Calculated properties

Nb2WMn (Fm-3m) by r2SCAN meta-GGA -> mean net atomic charge of Nb from Bader analysis 0.61 e, mean net atomic charge of W from Bader analysis -1.02 e, mean net atomic charge of Mn from Bader analysis -0.20 e
trigonal TlMnPuBr6 (P-31c) by r²SCAN+U -> Mn-projected spin moment magnitude from a calculation with spin-orbit coupling 4.57 μB, Pu-projected spin moment magnitude from a calculation with spin-orbit coupling 4.65 μB
orthorhombic CoAuSnSe3 (Cmcm) by HSE06 hybrid DFT -> theoretical band gap Eg 0.00 eV
orthorhombic W2RhB2 (Immm) by r2SCAN meta-GGA -> plasma frequency 4.34 eV, rms band velocity at the Fermi level 4.99 ×10⁵ m/s, λ × ρ0 13.6 ×10⁻¹⁶ Ω m², minimum plasma frequency 3.51 eV, ħω_p (max) 5.20 eV, electrical resistivity times electron mean free path (ρ·λ) for transport along the best axis 9.98 ×10⁻¹⁶ Ω m²
monoclinic EuNiGe (P21/c) by r2SCAN meta-GGA -> elastic constant C46 -6.9 GPa
monoclinic Na2PbReCl8 (P2/m) by r²SCAN+rVV10 shifted to the HSE06 gap -> theoretical E_onset − Eg 0.04 eV, direct optical absorption onset E_onset at 10 μm⁻¹ 2.66 eV, 589 nm absorption coefficient due to k-conserving transitions 0.00 per μm, ideal solar conversion efficiency of a 0.5 micron thick PV cell without phonon-assisted absorption 14.0 %
orthorhombic perovskite SrZrO3 (Pnma) by HSE06 hybrid DFT -> theoretical band gap Eg 5.31 eV
trigonal CeCu2P2 (P-3m1) by r2SCAN meta-GGA -> principal EFG component Vzz at the Cu site 1.22 ×10²¹ V/m², η of the EFG at Cu 0.00, Cu NQCC (absolute value) 6.49 MHz, maximum copper nuclear quadrupole resonance (NQR) frequency 3.25 MHz, principal EFG component Vzz at the P site 0.173 ×10²¹ V/m², η of the EFG at P 0.00
rhombohedral Ir2S3 (R-3c) by r2SCAN meta-GGA -> mean net atomic charge of Ir from Bader analysis 0.60 e, mean net atomic charge of S from Bader analysis -0.40 e
TiAuGa2 (P4/mmm) by r2SCAN meta-GGA -> density of states at the Fermi energy including spin-orbit interaction 0.45 per eV per atom
CsLu2CuS4 (Cmcm) by r²SCAN shifted to the HSE06 gap -> theoretical E_onset − Eg 0.34 eV, direct optical absorption onset E_onset at 10 μm⁻¹ 3.75 eV, 589 nm absorption coefficient due to k-conserving transitions 0.00 per μm, ideal solar conversion efficiency of a 0.5 micron thick PV cell without phonon-assisted absorption 9.7 %
Sr2AgAs (Amm2) by r²SCAN+rVV10 -> optical dielectric constant (real part, 633 nm) 12, ε2 at 633 nm 16
CsCl-type YIr by r2SCAN meta-GGA -> CIELAB lightness L* 80, CIE 1976 a* coordinate 4, CIE b* 32, chroma in the CIE L*a*b* colour space 32
LaMg2Ga (Cmcm) by r2SCAN meta-GGA -> ε2^inter(0.5 eV) 35, ε2^inter(0.75 eV) 30, ε2^inter(1 eV) 37, ε2^inter(1.25 eV) 39, ε2^inter(1.5 eV) 46, ε2^inter(2 eV) 25
tetragonal Sr2Zn4In3Ga (P-4m2) by r2SCAN meta-GGA -> N(EF) 0.38 per eV per atom
tetragonal SrLa2B18 (P4/mmm) by r2SCAN meta-GGA -> dNN(B–B) 1.67 Å, first-neighbor distance r(La–B) 3.04 Å, first-neighbor distance r(Sr–B) 3.06 Å